Computed values

Cd3 Hg1 S1 Te3 (#156) by PET-MAD-S 1.6+D3(BJ) (machine-learned potential) => volume 32.1 Å³ per atom